With r2SCAN-D4/SMD//B3LYP-D4, we obtain for the aqueous cleavage of the Si-O bond of Si(OH)2-O in the ring Si(OH)2O(SiH2O)2 (a cluster model of strained SiO2) by HO2⁻ (keeping its O-O bond) (3 additional explicit water molecules, 1 M etchant, associative mechanism) (remark: this method missed its lab check) a Gibbs energy of the reactant complex relative to the separated reactants (25 °C) of -27.1 kJ/mol, a Gibbs energy of the first transition state relative to the separated reactants (Si-O forms, 25 °C) of 18.0 kJ/mol, a Gibbs energy of the intermediate relative to the separated reactants (adduct, 25 °C) of -5.3 kJ/mol, a Gibbs energy of the second transition state relative to the separated reactants (Si-O breaks, 25 °C) of 26.7 kJ/mol and a Gibbs energy of the product complex relative to the separated reactants (25 °C) of -22.2 kJ/mol. With PBE0-D3(BJ)/SMD//B3LYP-D4, we obtain for the aqueous cleavage of the Ge-Si bond of Ge(SiH3)(OH)2-SiH3 (a cluster model of SiGe) by HF2⁻ (6 further explicit waters, etchant at 1 mol/L, associative path) (remark: this method missed its lab check) a Gibbs energy of the reactant complex relative to the separated reactants (25 °C) of 10.1 kJ/mol, a Gibbs energy of the first intermediate relative to the separated reactants (adduct, 25 °C) of 41.2 kJ/mol, a Gibbs energy of the second transition state relative to the separated reactants (Ge-Si breaks, 25 °C) of 131.0 kJ/mol, a Gibbs energy of the second intermediate relative to the separated reactants (with the bond broken and a new group on the center, 25 °C) of 124.5 kJ/mol, a Gibbs energy of the third transition state relative to the separated reactants (2 H transfers, 25 °C) of 127.7 kJ/mol and a Gibbs energy of the product complex relative to the separated reactants (25 °C) of 8.3 kJ/mol. With r2SCAN-D4/SMD//B3LYP-D4, we obtain for the aqueous cleavage of the Si-O bond of Si(OH)3-OB(OH)2 (a cluster model of borosilicate glass) by HF2⁻ with NH4⁺ (3 extra explicit H2O, [preassociated etchant] = 1 M, associative mechanism) (remark: this method missed its lab check) a Gibbs energy of the reactant complex relative to the separated reactants (25 °C) of -2.5 kJ/mol, a Gibbs energy of the first transition state relative to the separated reactants (Si-F forms, 25 °C) of 35.4 kJ/mol, a Gibbs energy of the first intermediate relative to the separated reactants (adduct, 25 °C) of 13.6 kJ/mol, a Gibbs energy of the second transition state relative to the separated reactants (2 H transfers, 25 °C) of 24.2 kJ/mol, a Gibbs energy of the second intermediate relative to the separated reactants (adduct, 25 °C) of 20.8 kJ/mol and a Gibbs energy of the third transition state relative to the separated reactants (Si-O breaks, 25 °C) of 25.0 kJ/mol. With ωB97M-V/C-PCM//B3LYP-D4, we obtain for the aqueous oxidation of the Si-Si bond of Si(OH)-Si at a corner of a ten-atom cage cut from silicon and capped with H, as on a (111) face (a cluster model of silicon) by H2SO5 (stepwise oxidation mechanism, with 3 additional explicit waters, etchant as a preformed complex at 1 M) (remark: this method missed its lab check) a Gibbs energy of the reactant complex relative to the separated reactants (25 °C) of 14.8 kJ/mol, a Gibbs energy of the intermediate relative to the separated reactants (adduct, 25 °C) of 87.3 kJ/mol, a Gibbs energy of the second transition state relative to the separated reactants (Si-O forms, Si-Si breaks, O-O breaks and 2 H transfers, 25 °C) of 99.2 kJ/mol and a Gibbs energy of the product complex relative to the separated reactants (25 °C) of -491.4 kJ/mol. With LC-ωPBE-D3(BJ)/SMD//B3LYP-D4, we obtain for In-P bond breaking by H2O in the water-solvated In(OH)2(H2O)-PH2 cluster model of InP (extra explicit H2O: 4, medium: pure water, reaction: hydrolysis) (remark: this method missed its lab check; includes the metal's uptake of water; the metal may hold too few waters) a Gibbs energy of the reactant complex relative to the separated reactants (25 °C) of -6.8 kJ/mol. With DLPNO-CCSD(T)/CBS//B3LYP-D4 plus ωB97M-V/SMD solvation, we obtain for the aqueous SiH(OH)2-H + OH⁻ reaction (Si-H bond broken) (3 additional explicit water molecules, 1 M etchant, associative mechanism) (remark: this method missed its lab check) a Gibbs energy of the reactant complex relative to the separated reactants (25 °C) of -6.0 kJ/mol, a Gibbs energy of the first transition state relative to the separated reactants (Si-O forms, 25 °C) of 43.9 kJ/mol, a Gibbs energy of the first intermediate relative to the separated reactants (adduct, 25 °C) of 1.3 kJ/mol, a Gibbs energy of the second transition state relative to the separated reactants (Si-H breaks, 25 °C) of 38.3 kJ/mol, a Gibbs energy of the second intermediate relative to the separated reactants (with the bond broken and a new group on the center, 25 °C) of 8.1 kJ/mol and a Gibbs energy of the third transition state relative to the separated reactants (H transfer, 25 °C) of 11.7 kJ/mol. With ωB97M-V/C-PCM//B3LYP-D4, we obtain for Si–C bond cleavage in the SiC or SiCO cluster model SiF3-C(SiH3)3 by HF2⁻ in aqueous solution (3 additional explicit water molecules, 1 M etchant, associative mechanism) (remark: this method missed its lab check) a Gibbs energy of the reactant complex relative to the separated reactants (25 °C) of 40.1 kJ/mol, a Gibbs energy of the first intermediate relative to the separated reactants (adduct, 25 °C) of -0.3 kJ/mol, a Gibbs energy of the second transition state relative to the separated reactants (Si-F forms and H transfer, 25 °C) of 11.8 kJ/mol, a Gibbs energy of the second intermediate relative to the separated reactants (adduct, 25 °C) of 9.9 kJ/mol, a Gibbs energy of the third intermediate relative to the separated reactants (with the bond broken and a new group on the center, 25 °C) of 87.3 kJ/mol and a Gibbs energy of the product complex relative to the separated reactants (25 °C) of -108.7 kJ/mol. With ωB97M-V/SMD//B3LYP-D4, we obtain for Sn-O bond breaking by H2O in the water-solvated Sn(OH)3-OSn(OH)3 cluster model of SnO2 (extra explicit H2O: 6, medium: pure water, reaction: hydrolysis) (remark: this method missed its lab check; a structure keeps a stray imaginary mode; includes the metal's uptake of water; the metal may hold too few waters; forms with a further bridge, which can be much lower, were left out) a Gibbs energy of the reactant complex relative to the separated reactants (25 °C) of -119.7 kJ/mol. Calculations on aqueous Si-Ge scission with HF as the etching species (Si(GeH3)(OH)2-GeH3 cluster for SiGe) (no extra explicit waters, [etchant] = 1 mol/L, direct path with no adduct formed) with r2SCAN-D4/SMD//B3LYP-D4 (remark: this method missed its lab check) yield a Gibbs energy of the reactant complex relative to the separated reactants (25 °C) of 1.9 kJ/mol, a Gibbs energy of the transition state relative to the separated reactants (Si-F forms, Si-Ge breaks and H transfer, 25 °C) of 136.4 kJ/mol and a Gibbs energy of the product complex relative to the separated reactants (25 °C) of -119.8 kJ/mol. Calculations on the aqueous cleavage of the Zr-O bond of Zr(OH)3-OZr(OH)3 (a cluster model of ZrO2) by OH⁻ (4 further explicit waters, etchant at 1 mol/L, hydrolysis) with r2SCAN-D4/SMD//B3LYP-D4 (remark: this method missed its lab check; includes the metal's uptake of water; the metal may hold too few waters; forms with a further bridge, which can be much lower, were left out) yield a Gibbs energy of the reactant complex relative to the separated reactants (25 °C) of -112.6 kJ/mol, a Gibbs energy of the transition state relative to the separated reactants (Zr-O breaks, 25 °C) of -73.5 kJ/mol and a Gibbs energy of the product complex relative to the separated reactants (25 °C) of -102.7 kJ/mol. Calculations on the aqueous cleavage of the Si-Si bond of SiH(OH)-Si on an edge of a ten-atom cage cut from silicon and capped with H, as on a (100) face (a cluster model of silicon) by F⁻ with NH4⁺ (3 further explicit waters, etchant at 1 mol/L, its parts already together, associative path) with PBE0-D3(BJ)/SMD//B3LYP-D4 (remark: this method missed its lab check) yield a Gibbs energy of the reactant complex relative to the separated reactants (25 °C) of 8.4 kJ/mol, a Gibbs energy of the first transition state relative to the separated reactants (Si-F forms, 25 °C) of 49.3 kJ/mol, a Gibbs energy of the first intermediate relative to the separated reactants (adduct, 25 °C) of 34.4 kJ/mol, a Gibbs energy of the second transition state relative to the separated reactants (Si-Si breaks, 25 °C) of 48.6 kJ/mol, a Gibbs energy of the second intermediate relative to the separated reactants (with the bond broken and a new group on the center, 25 °C) of 37.4 kJ/mol and a Gibbs energy of the third transition state relative to the separated reactants (H transfer, 25 °C) of 40.2 kJ/mol. With r2SCAN-D4/SMD//B3LYP-D4, we obtain for Si–N bond scission by aqueous HF/HCl in the SiN_x model cluster Si(NH2)(OH)2-N(SiH3)2 (3 extra explicit H2O, [preassociated etchant] = 1 M, associative mechanism) (remark: this method missed its lab check) a Gibbs energy of the reactant complex relative to the separated reactants (25 °C) of -28.3 kJ/mol, a Gibbs energy of the first transition state relative to the separated reactants (Si-F forms, 25 °C) of -9.0 kJ/mol, a Gibbs energy of the first intermediate relative to the separated reactants (adduct, 25 °C) of -40.5 kJ/mol, a Gibbs energy of the second transition state relative to the separated reactants (H transfer, 25 °C) of -22.1 kJ/mol, a Gibbs energy of the second intermediate relative to the separated reactants (adduct, 25 °C) of -50.0 kJ/mol and a Gibbs energy of the third transition state relative to the separated reactants (Si-N breaks, 25 °C) of -42.2 kJ/mol. Calculations on Si-H cleavage in SiH2(NH2)-H + HF2⁻ (aq) (model cluster of hydrogen-rich nitride or polysilazane) (3 additional explicit water molecules, 1 M etchant, associative mechanism) with ωB97M-V/SMD//B3LYP-D4 (remark: this method missed its lab check) yield a Gibbs energy of the reactant complex relative to the separated reactants (25 °C) of 31.1 kJ/mol, a Gibbs energy of the first transition state relative to the separated reactants (Si-F forms, 25 °C) of 38.4 kJ/mol, a Gibbs energy of the first intermediate relative to the separated reactants (adduct, 25 °C) of -31.5 kJ/mol, a Gibbs energy of the second transition state relative to the separated reactants (Si-F forms, 25 °C) of 3.0 kJ/mol, a Gibbs energy of the second intermediate relative to the separated reactants (adduct, 25 °C) of -17.1 kJ/mol and a Gibbs energy of the third transition state relative to the separated reactants (Si-H breaks, 25 °C) of 33.8 kJ/mol. With LC-ωPBE-D3(BJ)/SMD//B3LYP-D4, we obtain for the aqueous cleavage of the Al-P bond of AlCl2(H2O)-PH2 (a cluster model of AlP) by HBr (3 further explicit waters, etchant at 1 mol/L, its parts already together, a path on which the metal first binds the new group) (remark: this method missed its lab check; includes the metal's uptake of water; the metal may hold too few waters) a Gibbs energy of the reactant complex relative to the separated reactants (25 °C) of 5.1 kJ/mol, a Gibbs energy of the first transition state relative to the separated reactants (H transfer, 25 °C) of 19.3 kJ/mol, a Gibbs energy of the first intermediate relative to the separated reactants (with the bond whole and no new group other than water on the metal, 25 °C) of -95.4 kJ/mol, a Gibbs energy of the second transition state relative to the separated reactants (Al-Br forms, 25 °C) of -51.0 kJ/mol, a Gibbs energy of the second intermediate relative to the separated reactants (with the bond whole and a new group other than water on the metal, 25 °C) of -71.1 kJ/mol and a Gibbs energy of the third transition state relative to the separated reactants (Al-P breaks, 25 °C) of -61.3 kJ/mol. Calculations on H2PO4⁻ attack on cluster-modeled low-k organosilicate (Si(OSiH3)(CH3)2-OSiH3) in water with Si-O bond rupture (3 additional explicit water molecules, 1 M etchant, associative mechanism) with ωB97M-V/C-PCM//B3LYP-D4 (remark: this method missed its lab check) yield a Gibbs energy of the reactant complex relative to the separated reactants (25 °C) of 32.3 kJ/mol, a Gibbs energy of the intermediate relative to the separated reactants (adduct, 25 °C) of 77.6 kJ/mol, a Gibbs energy of the second transition state relative to the separated reactants (Si-O breaks and H transfer, 25 °C) of 77.9 kJ/mol and a Gibbs energy of the product complex relative to the separated reactants (25 °C) of 22.1 kJ/mol. Calculations on the aqueous cleavage of the Si-O bond of Si(CH3)3-OSi(OH)3 (a cluster model of a silylated oxide or low-k film) by two HF (3 further explicit waters, etchant at 1 mol/L, its parts already together, direct path with no adduct) with LC-ωPBE-D3(BJ)/SMD//B3LYP-D4 (remark: this method missed its lab check) yield a Gibbs energy of the reactant complex relative to the separated reactants (25 °C) of 22.8 kJ/mol. With ωB97M-V/C-PCM//B3LYP-D4, we obtain for aqueous Zn-Se scission with HF as the etching species (Zn(OH)(H2O)2-SeH cluster for ZnSe) (pathway with the entering group first bound to the metal, at 1 M etchant with 3 more explicit waters) (remark: this method missed its lab check; includes the metal's uptake of water; the metal may hold too few waters) a Gibbs energy of the reactant complex relative to the separated reactants (25 °C) of -40.9 kJ/mol, a Gibbs energy of the first transition state relative to the separated reactants (Zn-F forms, 25 °C) of -22.1 kJ/mol, a Gibbs energy of the intermediate relative to the separated reactants (with the bond whole and a new group other than water on the metal, 25 °C) of -49.4 kJ/mol, a Gibbs energy of the second transition state relative to the separated reactants (Zn-Se breaks, 25 °C) of 14.2 kJ/mol and a Gibbs energy of the product complex relative to the separated reactants (25 °C) of -5.0 kJ/mol. With ωB97M-V/SMD//B3LYP-D4, we obtain for Si-O bond breaking by H2O in the water-solvated Si(OH)2F-OSiH3 cluster model of SiO2 (without additional explicit water molecules, etchant 1 mol L⁻¹, associative route) (remark: this method missed its lab check) a Gibbs energy of the reactant complex relative to the separated reactants (25 °C) of 5.4 kJ/mol, a Gibbs energy of the first transition state relative to the separated reactants (Si-O forms, 25 °C) of 38.9 kJ/mol, a Gibbs energy of the intermediate relative to the separated reactants (adduct, 25 °C) of 37.4 kJ/mol, a Gibbs energy of the second transition state relative to the separated reactants (Si-O breaks and H transfer, 25 °C) of 125.7 kJ/mol and a Gibbs energy of the product complex relative to the separated reactants (25 °C) of 25.9 kJ/mol. With r2SCAN-D4/SMD//B3LYP-D4, we obtain for the aqueous etch step in which acetic acid breaks the Ti-O bond of the TiO2 model cluster Ti(OH)3-OTi(OH)3 (pathway with the entering group first bound to the metal, at 1 M etchant with 3 more explicit waters) (remark: this method missed its lab check; includes the metal's uptake of water; the metal may hold too few waters; forms with a further bridge, which can be much lower, were left out) a Gibbs energy of the reactant complex relative to the separated reactants (25 °C) of -13.3 kJ/mol, a Gibbs energy of the first transition state relative to the separated reactants (Ti-O forms, 25 °C) of -2.6 kJ/mol, a Gibbs energy of the first intermediate relative to the separated reactants (with the bond whole and a new group other than water on the metal, 25 °C) of -23.1 kJ/mol, a Gibbs energy of the second transition state relative to the separated reactants (H transfer, 25 °C) of -7.7 kJ/mol, a Gibbs energy of the second intermediate relative to the separated reactants (with the bond whole and a new group other than water on the metal, 25 °C) of -9.7 kJ/mol and a Gibbs energy of the product complex relative to the separated reactants (25 °C) of 20.8 kJ/mol. With LC-ωPBE-D3(BJ)/SMD//B3LYP-D4, we obtain for the aqueous cleavage of the Si-H bond of Si-H on the dimer of a nine-atom cage cut from Si(100) and capped with H (a cluster model of silicon) by F⁻ (3 additional explicit water molecules, 1 M etchant, associative mechanism) (remark: this method missed its lab check) a Gibbs energy of the reactant complex relative to the separated reactants (25 °C) of 34.7 kJ/mol, a Gibbs energy of the first transition state relative to the separated reactants (Si-F forms, 25 °C) of 79.1 kJ/mol, a Gibbs energy of the intermediate relative to the separated reactants (adduct, 25 °C) of 64.9 kJ/mol and a Gibbs energy of the second transition state relative to the separated reactants (Si-H breaks and H transfer, 25 °C) of 147.2 kJ/mol. Calculations on the aqueous cleavage of the Si-Si bond of SiF-Si at a corner of a ten-atom cage cut from silicon and capped with H, as on a (111) face (a cluster model of silicon) by HF2⁻ with NH4⁺ (3 further explicit waters, etchant at 1 mol/L, its parts already together, associative path) with ωB97M-V/C-PCM//B3LYP-D4 (remark: this method missed its lab check) yield a Gibbs energy of the reactant complex relative to the separated reactants (25 °C) of 41.7 kJ/mol, a Gibbs energy of the first transition state relative to the separated reactants (Si-F forms and H transfer, 25 °C) of 64.0 kJ/mol, a Gibbs energy of the first intermediate relative to the separated reactants (adduct, 25 °C) of 46.4 kJ/mol, a Gibbs energy of the second intermediate relative to the separated reactants (with the bond broken and a new group on the center, 25 °C) of 77.0 kJ/mol, a Gibbs energy of the third transition state relative to the separated reactants (2 H transfers, 25 °C) of 89.5 kJ/mol and a Gibbs energy of the product complex relative to the separated reactants (25 °C) of -78.1 kJ/mol. Calculations on the aqueous cleavage of the Si-O bond of Si(CH3)2(OH)-OSiH3 (a cluster model of a low-k organosilicate) by water (helped by NH3) (3 further explicit waters, etchant at 1 mol/L, associative path) with ωB97M-V/SMD//B3LYP-D4 (remark: this method missed its lab check) yield a Gibbs energy of the reactant complex relative to the separated reactants (25 °C) of 28.2 kJ/mol, a Gibbs energy of the intermediate relative to the separated reactants (adduct, 25 °C) of 81.0 kJ/mol, a Gibbs energy of the second transition state relative to the separated reactants (Si-O breaks, 25 °C) of 83.8 kJ/mol and a Gibbs energy of the product complex relative to the separated reactants (25 °C) of 32.0 kJ/mol. Calculations on the aqueous cleavage of the Si-Si bond of SiF3-SiH2BH3⁻ (a cluster model of boron-doped silicon) by HF (3 further explicit waters, etchant at 1 mol/L) with DLPNO-CCSD(T)/CBS//B3LYP-D4 plus ωB97M-V/SMD solvation (remark: this method missed its lab check) yield a Gibbs energy of the reactant complex relative to the separated reactants (25 °C) of 30.2 kJ/mol and a Gibbs energy of the product complex relative to the separated reactants (25 °C) of -92.4 kJ/mol. With ωB97M-V/C-PCM//B3LYP-D4, we obtain for Ge–Si bond oxidation in Ge(OH)3-SiH3 (SiGe model cluster) by aqueous ClO⁻ (reactants plus 3 explicit H2O, etchant conc. 1 M, multistep oxidative route) (remark: this method missed its lab check) a Gibbs energy of the reactant complex relative to the separated reactants (25 °C) of 17.6 kJ/mol, a Gibbs energy of the first transition state relative to the separated reactants (Si-O forms, 25 °C) of 21.5 kJ/mol, a Gibbs energy of the intermediate relative to the separated reactants (with the bond whole, 25 °C) of 14.8 kJ/mol, a Gibbs energy of the second transition state relative to the separated reactants (Ge-O forms, Ge-Si breaks and O-Cl breaks, 25 °C) of 21.6 kJ/mol and a Gibbs energy of the product complex relative to the separated reactants (25 °C) of -434.6 kJ/mol.